Simulation summary

| Compound | Case | Method | Remark | Result |
|---|---|---|---|---|
| the gas-phase oxygen transfer PtCl2(CO) + N2O → PtOCl2(CO) + N2 | - | r2SCAN-D4//ωB97X-D3(BJ) | the same calculation in ωB97M-V missed its lab check on activation energies; strong spin-orbit coupling is left out | enthalpy of the transition state at 298 K relative to the separated reactants for step 2 of 2 on the triplet pathway 152.9 kJ/mol |
| gas-phase ligand exchange TiCpCl3 + AlH3 → TiHCpCl2 + AlH2Cl | - | r2SCAN-D4//ωB97X-D3(BJ) | not checked against measurements | singlet TS enthalpy at 298 K with respect to the isolated reactants (step 2 of 2) -74.7 kJ/mol |
| gas-phase protolysis Pt(CH3)3Cp + HCl → Pt(CH3)2CpCl + CH4 | - | PW6B95-D3(BJ)//ωB97X-D3(BJ) | the same calculation in ωB97M-V missed its lab check on activation energies | singlet TS enthalpy at 298 K with respect to the isolated reactants (step 2 of 2) 114.1 kJ/mol |
| insertion channel of the gas-phase SiH2 + RhH(CO)4 reaction leading to Rh(SiH3)(CO)4 | - | ωB97M-V//ωB97X-D3(BJ) | this method missed its lab check on activation energies; a lower saddle may exist | singlet TS enthalpy at 298 K with respect to the isolated reactants (step 1 of 2) -36.8 kJ/mol |
| vapor-phase conversion of TiBr4 and BCl3 into TiBr3Cl and BBrCl2 by exchange of ligands | - | ωB97M-V//ωB97X-D3(BJ) | not checked against measurements | singlet TS enthalpy at 298 K with respect to the isolated reactants (step 2 of 2) 46.2 kJ/mol |
| gas-phase reaction Hf(N(CH3)2)4 + cyclo[NHSiH2NHSiH2] → Hf(NHSiH2NHSiH2N(CH3)2)(N(CH3)2)3 | second reactant: a molecular model of a silazane ring of two Si; surface modeled: silicon nitride | r2SCAN-D4//ωB97X-D3(BJ) | not checked against measurements; a structure keeps a stray imaginary mode | singlet TS enthalpy at 298 K with respect to the isolated reactants (step 2 of 2) -71.8 kJ/mol |
| the gas-phase ligand exchange RhCl(CO)2 + AlH3 → RhH(CO)2 + AlH2Cl | - | CCSD(T)//ωB97X-D3(BJ) | not checked against measurements; its basis overbinds saddles with such heavy atoms, so the barrier is probably too low | singlet TS enthalpy at 298 K with respect to the isolated reactants (step 2 of 2) -204.1 kJ/mol |
| gas-phase reaction SiCl3(CH2CH2CH3) + Si(NH2)(OSiH3)3 → SiCl2(NH2)(CH2CH2CH3) + SiCl(OSiH3)3 | second reactant: a molecular model of an amino group on oxide; surface modeled: silicon oxynitride | PBE0-D3(BJ)//ωB97X-D3(BJ) | not checked against measurements | singlet TS enthalpy at 298 K with respect to the isolated reactants (step 1 of 2) 41.6 kJ/mol |
| gas-phase ligand exchange CoCp2 + AlCl3 → CoCpCl + AlCpCl2 | - | ωB97M-V//ωB97X-D3(BJ) | not checked against measurements; spin-contaminated | transition-state enthalpy at 298 K (relative to the separated reactants, doublet path, step 2 of 2) -25.4 kJ/mol |
| the gas-phase ligand exchange Rh(cod)Cp + AlCl3 → Rh(cod)Cl + AlCpCl2 | cod: 1,5-cyclooctadiene | ωB97M-V//ωB97X-D3(BJ) | not checked against measurements | singlet TS enthalpy at 298 K with respect to the isolated reactants (step 1 of 2) -13.0 kJ/mol |
| gas-phase ligand exchange Rh(CH2CHCHCH2)Cp + Al(CH3)3 → Rh(CH2CHCHCH2)(CH3) + Al(CH3)2Cp | - | ωB97M-V//ωB97X-D3(BJ) | not checked against measurements | singlet TS enthalpy at 298 K with respect to the isolated reactants (step 1 of 2) 60.3 kJ/mol |
| gas-phase ligand exchange between Ir(acac)(CO)2 and SiH2I2 forming IrI(CO)2 and SiH2IOC(CH3)(CHC(CH3)(O)) | acac: acetylacetonate | r2SCAN-D4//ωB97X-D3(BJ) | not checked against measurements | singlet TS enthalpy at 298 K with respect to the isolated reactants (step 1 of 2) 75.3 kJ/mol |
| the gas-phase ligand exchange SiCl4 + AlH(CH3)2 → SiHCl3 + Al(CH3)2Cl | - | ωB97M-V//ωB97X-D3(BJ) | not checked against measurements | singlet TS enthalpy at 298 K with respect to the isolated reactants (step 1 of 2) -1.6 kJ/mol |
| gas-phase oxidative addition RhCp(CO) + CH4 → RhH(CH3)Cp(CO) | - | ωB97M-V//ωB97X-D3(BJ) | this method missed its lab check on activation energies | singlet TS enthalpy at 298 K with respect to the isolated reactants (step 2 of 2) -25.9 kJ/mol |
| vapor-phase conversion of IrF6 and SiCl4 into IrClF5 and SiCl3F by exchange of ligands | - | PBE0-D3(BJ)//ωB97X-D3(BJ) | not checked against measurements; strong spin-orbit coupling is left out | transition-state enthalpy at 298 K (relative to the separated reactants, quartet path, step 2 of 2) 105.0 kJ/mol |
| oxidative addition Ru(CO)4(g) + HCl(g) → RuHCl(CO)4(g) | - | ωB97M-V//ωB97X-D3(BJ) | this method missed its lab check on activation energies; part of the path wasn't followed, so the barrier may be higher | enthalpy barrier at 298 K for the singlet channel relative to the free reactants -20.9 kJ/mol |